r2SCAN+rVV10 predicts that orthorhombic Nb2Se5 (Pmmn) has a calculated electronic band gap of 0.53 eV.
r²SCAN predicts that tetragonal BaCu6As2 (P4/mmm) has a mass per unit volume of 7.273 g cm⁻³, a mean nearest-neighbour (NN) spacing of 2.552 Å, an a-axis length of 4.177 Å, a cell parameter along the c axis of 8.748 Å and a mean bond length between the Ba site and its 16 nearest neighbours of 3.550 Å.